Calculated properties

PBE gives trigonal Y₂Ge₂O₅ [P3̄m1, No. 164] a calculated smallest direct gap of 0.902 eV.